Computed values

DFT (PBEsol) predicts that zinc-blende gallium bismide has a bulk modulus B0 of 42 GPa.
Experiment gives La (Fm-3m) a bulk modulus of 24.8 GPa (fcc). DFT (PBE) predicts that face-centered cubic lanthanum metal has a bulk modulus B0 of 25 GPa.
PET-MAD-S 1.6+D3(BJ) (machine-learned potential) predicts that zinc germanium dinitride in R3m has a bulk modulus B0 of 165 GPa.
DFT (PBE) predicts that Al2In3N6Sc in P31m has a bulk modulus B0 of 145 GPa.
PET-OMAD-S (machine-learned potential) gives CsCl-type LiMg a bulk modulus B0 of 25 GPa.
PET-MAD-S 1.6 (machine-learned potential) gives Al2N7Y5 in R-3m a bulk modulus B0 of 171 GPa.
PET-OMat-S (machine-learned potential) predicts that NbSi4Ti in Amm2 has a bulk modulus B0 of 144 GPa.
In experiments on SrCl2 (Fm-3m), the bulk modulus is 37.04 GPa (fluorite, single crystal, 300 K, isothermal, resonance). DFT (PBEsol) predicts that fluorite-type strontium dichloride in Fm-3m has a bulk modulus B0 of 39 GPa.
MACE-MPA-0+D3(BJ) (machine-learned potential) gives Al2CdO6Sn in P-3m1 a bulk modulus B0 of 120 GPa.
PET-OMat-S (machine-learned potential) predicts that MnO2SSr in P4/mmm (remark: not the ground state) has a bulk modulus B0 of 78 GPa.
PET-OMat-S+D3(BJ) (machine-learned potential) predicts that hafnium oxysulfide in P213 has a bulk modulus B0 of 147 GPa.
SevenNet-l3i5 (machine-learned potential) gives SSeSn2 in P4/mmm (in the unit cell of Cd2SSe) a bulk modulus B0 of 95 GPa.
SevenNet-0 (machine-learned potential) predicts that lithium hexafluorostannate in P-31m has a bulk modulus B0 of 56 GPa.
SevenNet-l3i5 (machine-learned potential) gives AlFe2SbY2 in Amm2 a bulk modulus B0 of 89 GPa.
MACE-MPA-0+D3(BJ) (machine-learned potential) gives NbS5Ta in P1 a bulk modulus B0 of 52 GPa.
GFN1-xTB (tight binding) gives As2Ga5P2Sb in Imm2 a bulk modulus B0 of 61 GPa.